1. tetragonal P4mm KNbO₃(001) ferroelectric capacitor with Ag(001) electrodes under short-circuit boundary conditions, 16 cation planes thick, ending in NbO2 below and KO above, fcc Ag strained to fit the film, abrupt single-domain model, polarized toward the top interface, reached by spontaneous reversal from the opposite polarity, at the interface that the polarization points toward: r2SCAN+rVV10 (remark: not checked against measurements) areal number density of film K to electrode Ag contacts 31.7 per nm², minimum K(film)–Ag(electrode) interatomic distance d_min 3.05 Å, mean interfacial bond length between film K and electrode Ag 3.75 Å